compound, symmetry, functional, remark, result
Tl2ZrBr6, C2/m, GGA-PBEsol, -, one-third of the trace of the high-frequency dielectric tensor 4.876; n_∞ (orientational average) 2.208
YAgPb2S4, P2/m, GGA-PBEsol, doubtful, one-third of the trace of the high-frequency dielectric tensor 11.59; n_∞ (orientational average) 3.404
AlGaIn2Se6, C2/c, HLE16, doubtful, one-third of the trace of the high-frequency dielectric tensor 5.984; n_∞ (orientational average) 2.446
ZnK4P2, R-3m, GGA-PBEsol, doubtful, one-third of the trace of the high-frequency dielectric tensor 4.734; n_∞ (orientational average) 2.176
CdRbSbBr3Cl3, P1, GGA-PBEsol, -, one-third of the trace of the high-frequency dielectric tensor 3.486; n_∞ (orientational average) 1.867
LiAgAl2S4, I-4, AK13, -, one-third of the trace of the high-frequency dielectric tensor 4.040; n_∞ (orientational average) 2.010; double refraction (n_e − n_o) -0.023
Na4Se3S, P3m1, GGA-PBEsol, doubtful, one-third of the trace of the high-frequency dielectric tensor 5.962; n_∞ (orientational average) 2.442
RaMg2S3, Immm, HLE16, -, one-third of the trace of the high-frequency dielectric tensor 4.019; n_∞ (orientational average) 2.005
elpasolite Cs2NaLaBr6, Fm-3m, GGA-PBEsol, -, one-third of the trace of the high-frequency dielectric tensor 3.102; n_∞ (orientational average) 1.761; double refraction (n_e − n_o) 0.000
Li2B2Se3S, C2, GGA-PBEsol, -, one-third of the trace of the high-frequency dielectric tensor 6.243; n_∞ (orientational average) 2.499
LiRb2As, Cmcm, GGA-PBEsol, doubtful, one-third of the trace of the high-frequency dielectric tensor 6.604; n_∞ (orientational average) 2.570
strontium gallate, Fd-3m, r2SCAN+D3(BJ)-ATM, -, one-third of the trace of the high-frequency dielectric tensor 3.793; n_∞ (orientational average) 1.948; double refraction (n_e − n_o) 0.000
Ga2In2Se3Te, Pm, AK13, -, one-third of the trace of the high-frequency dielectric tensor 6.433; n_∞ (orientational average) 2.536
ReNaKRbO4, I-4, GGA-PBEsol, -, one-third of the trace of the high-frequency dielectric tensor 3.247; n_∞ (orientational average) 1.802
CuMgP, F-43m, GGA-PBEsol, doubtful, one-third of the trace of the high-frequency dielectric tensor 12.68; n_∞ (orientational average) 3.561
InMg2SbO6, R3, GGA-PBEsol, -, one-third of the trace of the high-frequency dielectric tensor 4.138; n_∞ (orientational average) 2.034